Simulation summary

Calculations on Al2 Mn3 Nb1 [P4/mmm] with HSE06 yield a vt (polycrystal) of 3.526 km/s and a Debye temperature derived from elastic moduli of 459.5 K.